First-principles data

According to hybrid DFT (HSE06), CeLi2I6 in #162 has a theoretical band-gap energy of 1.81 eV.
At the DFT (r2SCAN) level, CsCl-type CdSm in #221 (remark: 4f moments left out) shows a volume dependence of the magnetic moment, ∂ln m/∂ln V of -0.85 and an incompressibility K of 55.7 GPa.